compound & case & functional & remark & ⁷¹Ga NMR quadrupolar coupling parameter C_Q [MHz] & EFG asymmetry parameter η \\
\hline
low-density a-InGaZnO4 (ρ = 5.24 g/cm³) & Ga atom (bonded to 4 O; 3.85 Å from the defect) at an O vacancy (charge +2; the missing O was bonded to 2 In and 2 Zn; nearest metals Zn at 2.3 Å, In at 2.5 Å, Zn at 3.1 Å, Ga at 3.3 Å and In at 3.3 Å) & DFT-r2SCAN & such values missed their lab check; a learned potential made the glass & 15.7 & 0.72 \\